{"formula": "trigonal ordered In0.75Ga0.25Se0.75S0.25", "sg": "P3m1", "xc": "PBE+D3(BJ)", "lattice constant a [Å]": 3.919, "lattice constant c [Å]": 16.41, "density [g/cm³]": 5.198, "mean distance to the nearest neighbour [Å]": 2.582, "shortest distance from In to its first shell of neighbours [Å]": 2.544, "longest distance from In to its first shell of neighbours [Å]": 2.790}
{"formula": "orthorhombic ordered FeSn0.25Ge1.75", "sg": "Amm2", "case": "-1% biaxial strain in the (100) plane", "xc": "PBE", "density of states within about 0.4 eV of the Fermi level [states/eV per atom]": 0.557, "spin polarisation near the Fermi level [%]": -30.34, "largest spin moment on one atom [μB]": 1.210}
{"formula": "monoclinic ordered Sc0.875In0.125N", "sg": "P2/m", "case": "-3% biaxial strain in the (001) plane", "xc": "PBE", "longest distance from N to its first shell of neighbours [Å]": 2.301, "strain normal to the (001) plane [%]": 1.355}
{"formula": "trigonal tin platinum telluride Sn4PtTe10", "sg": "P-3m1", "case": "at 8 GPa", "xc": "r2SCAN", "density of states within about 0.4 eV of the Fermi level [states/eV per atom]": 0.424}
{"formula": "CuAlTi2O6", "sg": "R3", "case": "-2.25% biaxial strain in the (0001) plane, other dimensions held", "xc": "r2SCAN", "energy relative to the unstrained cell [meV/atom]": 18.00, "mean in-plane stress, positive in tension [GPa]": -13.81}
{"formula": "hexagonal palladium lead silicide Pd8Pb3Si", "sg": "P-6m2", "case": "at 8 GPa", "xc": "PET-MAD-S 1.6 (machine-learned potential)", "volume [Å³ per atom]": 16}
{"formula": "monoclinic platinum palladium ruthenium silicide Pt2Pd3RuSi3", "sg": "Pm", "case": "-1.5% uniaxial strain along [100]", "xc": "revTPSS", "density of states within about 0.2 eV of the Fermi level [states/eV per atom]": 0.404}
{"formula": "rhombohedral FeO3Sb", "sg": "R3c", "case": "+1% biaxial strain in the (0001) plane", "xc": "PBEsol", "volume [Å³ per atom]": 13}
{"formula": "LuCu4Al8", "sg": "I4/mmm", "xc": "PBE", "volume [Å³ per atom]": 15}
{"formula": "MgAl2O4", "sg": "Imma", "case": "-1.2% biaxial strain in the (010) plane", "xc": "PET-OMat-S (machine-learned potential)", "energy relative to the unstrained cell [meV/atom]": 3.783, "mean in-plane stress, positive in tension [GPa]": -5.293}
{"formula": "trigonal Al6N5P", "sg": "P3m1", "xc": "r2SCAN", "volume [Å³ per atom]": 12}
{"formula": "trigonal ordered SnS0.5Se1.5", "sg": "P3m1", "case": "-2.25% biaxial strain in the (0001) plane, other dimensions held", "xc": "PBE+D3(BJ)", "remark": "doubtful", "hole mass (harmonic mean over directions) [m_e]": 0.486}